crystal & symmetry & system & theory & result \\
\hline
Zr6WSb2 & P-62m & - & OFR2 & E_form -0.44 eV atom⁻¹ \\
LiAgSiSSe2 & P21 & - & HSE06 & photon energy at which the absorption coefficient reaches 10 μm⁻¹ 3.479 eV; optical reflectivity at a wavelength of 589 nm 17.24 %; refractive index n (λ = 589 nm) 2.420; 589 nm extinction coefficient 0.000; refractive index n (λ = 193 nm) 2.486; 193 nm extinction coefficient 1.380 \\
Co3Sn4 & C2/m & spins ferromagnetic & PBEsol & N(E) within ~0.4 eV of EF 0.951 states/eV per atom; spin polarization near EF -20.61 %; maximum site-projected spin moment 0.417 μ_B \\
Sc6Ru3Au2 & Immm & - & r2SCAN+SOC & E_form -0.65 eV atom⁻¹ \\
Ta2VW3 & P4/mmm & - & HSE06 & E_form -0.07 eV atom⁻¹ \\
Ca2PtAu & Amm2 & -1.2% uniaxial strain along [100] & r2SCAN+SOC & cell volume per atom 23.8 Å³/atom \\
V2Nb7 & C2/m & at 2 GPa & PBEsol & bulk modulus 189 GPa \\
W3TaS2Se4Te2 & P3m1 & - & rev-vdW-DF2 & calculated electronic band gap 0.00 eV \\
Ge2SnSiO8 & Pmmm & +1% uniaxial strain along [001] & r2SCAN & first-shell O bond distance (max.) 2.030 angstrom; average transverse strain -0.090 % \\
BaAg2SnSi & I4mm & - & r2SCAN & calculated electronic band gap 0.00 eV \\
Xe (xenon) & P63/mmc & at 4.5 GPa & r2SCAN+D3(BJ) & CBM effective mass 0.49 m_0 \\
pyrochlore Y2Mo2O7 & - & +0.8% uniaxial strain along [001] & r2SCAN & magnetic moment per atom 0.36 μ_B/atom \\